Sn3Ge2 in Imm2, -1.5% uniaxial strain along [001], other dimensions held | r²SCAN | mean density of states in a window of roughly ±0.2 eV centred on E_F 0.053 states/eV per atom | ΔE vs. the undeformed cell 1.911 meV per atom | axial stress under uniaxial loading (tensile positive) -1.215 GPa
MgTi3Ir2NiIn2 in Amm2 | mBEEF | mean density of states in a window of roughly ±0.2 eV centred on E_F 0.481 states/eV per atom